First-principles data

- Pt2Mo-type VNi2 in Immm, (001) surface, 18.8 Å film: DFT-PBE DOS near EF (about ±0.2 eV) 1.039 states/eV per atom